| crystal | case | functional | remark | result |
|---|---|---|---|---|
| SiBr2CH3* dissociation to CH3* + SiBr2* on Si-terminated TiSi2 (C54) (111) | - | RPBE//rev-vdW-DF2 | not checked against measurements | ΔE_r (each adsorbed species calculated separately) 0.32 eV |
| SiH4* → SiH3* + H* on Mo(110) already carrying 10.7 × 10¹⁴ Si adatoms/cm² | 1.12 nm² cell | RPBE//rev-vdW-DF2 | not checked against measurements | ΔE_r (each adsorbed species calculated separately) -0.99 eV |
| clean InAs (110) facet | reaction Be (adatom) + In (top layer) → Be (top layer) + In (adatom) (an adatom's exchange into the top layer), 1.57 nm² cell | ωB97M-V//r2SCAN+rVV10 | not checked against measurements | net energy change on reaction, ΔE -1.23 eV |
| bare (0001) face of ruthenium | reaction AlCl3 → AlCl2* + Cl* at a full inhibitor layer of (dimethylamino)trimethylsilane (bound by SiMe3(NMe2) → SiC5H14N* + ½ H2; 1.9 per nm²), 1.57 nm² cell | rev-vdW-DF2//r2SCAN+rVV10 | not checked against measurements; the inhibitors move aside, over an unknown barrier | ΔE_rxn (separated reactants → adsorbed products) -1.85 eV |